{"formula": "α-cristobalite SiO2(101) surface with 4.9 single silanol groups per nm²", "case": "band of the Si-O stretch of OH bonded to Si (mixed with the wag of SiH2 bonded to N and O; the lower in wavenumber of 2 such; 2 modes per cell) at the reacting site after the step O-SiMe3* + SiH2(NEt2)2 → O-SiH2(NEt2)* + SiMe3(NEt2) (earlier: SiMe3(NMe2) binds at O-H and loses NMe2 as HNMe2), cell area 1.6 nm²", "xc": "PBEsol", "remark": "not checked against measurements; the product may have lower forms; rough, from few k-points", "infrared band strength per cell, summed over the two in-plane axes [km/mol]": 330}